First-principles data

Ca2PtGa6 in P-3m1 by r2SCAN meta-GGA -> interband contribution to ε2 at 3 eV 13, interband contribution to ε2 at 5 eV 6.4
CaCu5 in P6/mmm by r2SCAN meta-GGA -> interband contribution to ε2 at 3 eV 7.1, interband contribution to ε2 at 5 eV 4.4
La3Mg2Zn in P4/mmm by r2SCAN meta-GGA -> interband contribution to ε2 at 3 eV 8.7, interband contribution to ε2 at 5 eV 5.1
Sc6ZnP2S3 in C2/m by r2SCAN meta-GGA -> interband contribution to ε2 at 0.5 eV 52, interband contribution to ε2 at 0.75 eV 32, interband contribution to ε2 at 1 eV 27, interband contribution to ε2 at 1.25 eV 20, interband contribution to ε2 at 1.5 eV 14, interband contribution to ε2 at 2 eV 8.3
Ta2NbMo in P4/mmm by r2SCAN meta-GGA -> interband contribution to ε2 at 3 eV 20, interband contribution to ε2 at 5 eV 20
Sr2Ir2Si2B in C2/m by r2SCAN meta-GGA -> interband contribution to ε2 at 3 eV 10, interband contribution to ε2 at 5 eV 7.8
Ti2Pd4Zn3 in C2/m by r2SCAN meta-GGA -> interband contribution to ε2 at 0.5 eV 42, interband contribution to ε2 at 0.75 eV 44, interband contribution to ε2 at 1 eV 37, interband contribution to ε2 at 1.25 eV 38, interband contribution to ε2 at 1.5 eV 31, interband contribution to ε2 at 2 eV 24
CaCrFeC2 in I-4m2 by r2SCAN meta-GGA -> interband contribution to ε2 at 0.5 eV 23, interband contribution to ε2 at 0.75 eV 22, interband contribution to ε2 at 1 eV 17, interband contribution to ε2 at 1.25 eV 14, interband contribution to ε2 at 1.5 eV 17, interband contribution to ε2 at 2 eV 9.9
SrAg in Pnma by r2SCAN meta-GGA -> interband contribution to ε2 at 3 eV 3.4, interband contribution to ε2 at 5 eV 2.5
Hf3Nb3Sn2 in R32 by r2SCAN meta-GGA -> interband contribution to ε2 at 0.5 eV 93, interband contribution to ε2 at 0.75 eV 46, interband contribution to ε2 at 1 eV 31, interband contribution to ε2 at 1.25 eV 23, interband contribution to ε2 at 1.5 eV 25, interband contribution to ε2 at 2 eV 22
SrLaAuZn in P4mm by r2SCAN meta-GGA -> interband contribution to ε2 at 0.5 eV 91, interband contribution to ε2 at 0.75 eV 53, interband contribution to ε2 at 1 eV 32, interband contribution to ε2 at 1.25 eV 25, interband contribution to ε2 at 1.5 eV 17, interband contribution to ε2 at 2 eV 12
TaRhPtCu in I-4m2 by r2SCAN meta-GGA -> interband contribution to ε2 at 0.5 eV 3.3, interband contribution to ε2 at 0.75 eV 5.1, interband contribution to ε2 at 1 eV 19, interband contribution to ε2 at 1.25 eV 22, interband contribution to ε2 at 1.5 eV 23, interband contribution to ε2 at 2 eV 22
Ag4Ga in I4/m by r2SCAN meta-GGA -> interband contribution to ε2 at 3 eV 5.1, interband contribution to ε2 at 5 eV 3.5
CaMn3Ga4O12 in Im-3 by r²SCAN+U -> interband contribution to ε2 at 3 eV 0.72, interband contribution to ε2 at 5 eV 3.7
CrMnP in P-62m by r2SCAN meta-GGA -> interband contribution to ε2 at 3 eV 13, interband contribution to ε2 at 5 eV 8.4
V5Mo4Rh in P4/mmm by r2SCAN meta-GGA -> interband contribution to ε2 at 3 eV 24, interband contribution to ε2 at 5 eV 15
Ba3Ag4In4 in C2/m by r2SCAN meta-GGA -> interband contribution to ε2 at 3 eV 6.9, interband contribution to ε2 at 5 eV 4.4
BaPuN2 in P63/mmc by r2SCAN meta-GGA -> interband contribution to ε2 at 0.5 eV 4.2, interband contribution to ε2 at 0.75 eV 5.6, interband contribution to ε2 at 1 eV 5.7, interband contribution to ε2 at 1.25 eV 6.6, interband contribution to ε2 at 1.5 eV 7.0, interband contribution to ε2 at 2 eV 7.2
ordered ScTe0.5S0.5 in P63/mmc by r2SCAN meta-GGA -> interband contribution to ε2 at 3 eV 5.2, interband contribution to ε2 at 5 eV 5.9
La2RhPt3Sn4 in P-4m2 by r2SCAN meta-GGA -> interband contribution to ε2 at 0.5 eV 69, interband contribution to ε2 at 0.75 eV 39, interband contribution to ε2 at 1 eV 27, interband contribution to ε2 at 1.25 eV 20, interband contribution to ε2 at 1.5 eV 18, interband contribution to ε2 at 2 eV 15
CaZn3Ge2 in C2/m by r2SCAN meta-GGA -> interband contribution to ε2 at 3 eV 25, interband contribution to ε2 at 5 eV 6.9
ordered Mg1.5Zn0.5Au in P4/mmm by r2SCAN meta-GGA -> interband contribution to ε2 at 0.5 eV 90, interband contribution to ε2 at 0.75 eV 57, interband contribution to ε2 at 1 eV 54, interband contribution to ε2 at 1.25 eV 49, interband contribution to ε2 at 1.5 eV 35, interband contribution to ε2 at 2 eV 10
Cu2O2F in I4/mmm by r2SCAN meta-GGA -> interband contribution to ε2 at 3 eV 3.0, interband contribution to ε2 at 5 eV 0.47
LaFeGa3 in Pm-3m by r2SCAN meta-GGA -> interband contribution to ε2 at 3 eV 21, interband contribution to ε2 at 5 eV 10